Computed values

rev-vdW-DF2 run on Pt2Pd3 (I4/mmm), neutral Pt vacancy, 25-atom cell finished: average DOS within approximately ±0.4 eV of the Fermi level = 1.619 states/eV per atom
r2SCAN+SOC run on Sc₄BiAs₂ (P2₁/m), Bi-site Pb, 1 in 4 finished: average DOS within approximately ±0.4 eV of the Fermi level = 0.585 states/eV per atom
HISS run on IrPd3 (I4/mmm) finished: average DOS within approximately ±0.4 eV of the Fermi level = 0.775 states/eV per atom
PBEsol+SOC run on Fe₂Pt₅Ni₇ (P4/mmm), Ni-site Zn (site 3 of 4), 14.3% Zn finished: average DOS within approximately ±0.4 eV of the Fermi level = 1.216 states/eV per atom, net magnetic moment of the simulation cell (spin only) = 10.3 Bohr magnetons, largest atomic spin magnetic moment = 2.813 Bohr magnetons, maximum absolute local orbital moment = 0.072 Bohr magnetons
HSE03 run on IrNi₂Ge (P4/mmm) finished: average DOS within approximately ±0.4 eV of the Fermi level = 0.520 states/eV per atom
HSE06 run on ordered Ge₀.₅Si₄.₅C (Pmm2), Si-site Pb (site 2 of 9), 1 in 36 finished: average DOS within approximately ±0.4 eV of the Fermi level = 0.032 states/eV per atom
r²SCAN run on Ir5Al6 (C2/m), Sn substituting for Al (12-fold site), 1 in 18 finished: average DOS within approximately ±0.4 eV of the Fermi level = 0.242 states/eV per atom
r²SCAN run on RuIrCo (I4mm), Ru-site In, 1 in 9 finished: average DOS within approximately ±0.4 eV of the Fermi level = 1.074 states/eV per atom, spin polarisation near the Fermi level = -15.08 %, largest atomic spin magnetic moment = 1.883 Bohr magnetons